Calculated properties

Zr5CoPb3 (P63/mcm) was studied in DFT-r2SCAN, where its electronic density of states at the Fermi level N(E$_{F}$) equals 0.83 per eV per atom. Within DFT-r2SCAN, CoPt$_{2}$ (#164) is found to have an electronic density of states at the Fermi level N(E$_{F}$) of 0.84 per eV per atom. Within DFT-r2SCAN, Mg6Ga5Sn (Cmmm) is found to have an electronic density of states at the Fermi level N(E$_{F}$) of 0.34 per eV per atom. HfV4Mn5 (P4/mmm) was studied in DFT-r2SCAN, where its electronic density of states at the Fermi level N(E$_{F}$) equals 0.64 per eV per atom. Within DFT-r2SCAN, YSc$_{2}$Ag (#99) is found to have an electronic density of states at the Fermi level N(E$_{F}$) of 0.86 per eV per atom. Z phase (CrNbN) was studied in DFT-r2SCAN, where its electronic density of states at the Fermi level N(E$_{F}$) equals 0.41 per eV per atom. SrW$_{6}$S$_{8}$ (#148) was studied in DFT-r2SCAN, where its electronic density of states at the Fermi level N(E$_{F}$) equals 0.60 per eV per atom. TaNiIr (#63) was studied in DFT-r2SCAN, where its electronic density of states at the Fermi level N(E$_{F}$) equals 0.53 per eV per atom.